titanium(IV) sulfide [I4_1/amd], palladium substitutional on titanium, 1 in 8 by LC-ωPBE => calculated widest band gap in the vicinity of the Fermi level 4.990 eV, calculated E_LUMO − E_HOMO 4.990 eV [measured: undoped TiS2 (1T, P-3m1): band gap 0.17 eV]
Mg1 Te2 Zn1 [Pnma], neutral missing zinc atom, 32-atom cell, from the pure elements by DFT (PBEsol) (remark: doubtful) => ΔEf 2.46 eV
BaPd5Au7 [Imm2], Pt substituting for Pd (next to 7 Au and 3 Pd), 20% Pt by vdW-DF3-opt1 => DOS within ~0.4 eV of EF 0.519 states/eV per atom
Sb5 Sc6 Se1 [C2/m] by DFT (r2SCAN) => DOS within ~0.4 eV of EF 0.262 states/eV per atom